Calculations on the Asᵢ defect in tetragonal GeO₂ with HSE06 yield a minimum As–O interatomic distance in charge state +3 of 1.73 angstrom and a minimum As–O interatomic distance in charge state +1 of 1.88 angstrom.
Calculations on the reaction [C2H3O2]* + WCl5 → Cl* + [C2H3O2]WCl4* at a full inhibitor layer of acetic acid (bound by AcOH → C2H3O2* + ½ H2; 5.6 per nm²) on bare TiN(100) (1.78 nm² cell) with rev-vdW-DF2//r2SCAN+rVV10 (remark: not checked against measurements; an unconfirmed saddle; the adsorbed precursor is ionized, so this holds only at about one per cell) yield an activation barrier from the adsorbed state of 0.95 eV.
With DD-r2SCAN, we obtain for the (V(N) + Ca(Ga)) complex in wurtzite GaN (space group P6₃mc) (net spin 0 μB at charge +2 and 1 μB at charge +1) an E(+/2+) - E_VBM of 1.09 eV and an E_CBM - E(+/2+) of 2.60 eV.
Calculations on an O atom (bonded to 2 In and 1 Ga; to 3 In and 1 Ga without the defect; 3.30 Å from the defect) at interstitial H (charge -1; as a hydroxyl; nearest metals Zn at 2.4 Å, Ga at 2.7 Å, In at 2.8 Å, In at 2.9 Å and Zn at 3.3 Å) in a-InGaZnO₄ with HSE06 on r2SCAN geometries (remark: such values missed their lab check; a learned potential made the glass; metals trap two of the electrons, and in HSE06 such forms are almost never as stable as charge +1; includes a lasting rearrangement of the glass) yield an electric quadrupole coupling constant C_Q of the O-17 nucleus of 4.32 MHz.